Calculated properties

ordered Sc0.5In0.5N in #166 by GGA-PBEsol (remark: without LO-TO splitting) -> highest zone-center phonon 582 cm⁻¹
LiMg2Cd3O8 in #160 by SevenNet-0 (machine-learned potential) -> bulk modulus 80 GPa
SnSiC2 in P3m1 by GGA-PBE -> mean electronic relative permittivity 8.111, long-wavelength refractive index (mean over directions) 2.848, birefringence (extraordinary less ordinary index) 0.148
InGa2P2As in #156 by GGA-PBEsol -> formation energy -0.3 eV per atom
Sr2GaSbO6 in I4/m by GGA-PBEsol -> volume 12 Å³ per atom
LaFeAl2O6 in #155 by MACE-MPA-0 (machine-learned potential) (remark: not the ground state) -> lowest optical phonon at the zone centre (negative if imaginary) -207.6 cm⁻¹
ordered Ge0.125Si0.875 in #146 by GGA-PBEsol -> lattice constant a 9.394 Å, lattice constant c 5.745 Å, density 3.054 g/cm³, mean distance to the nearest neighbour 2.350 Å
LiLaNb2O7 in I-4m2 by AM05 -> hole mass (harmonic mean over directions) 1.488 m_e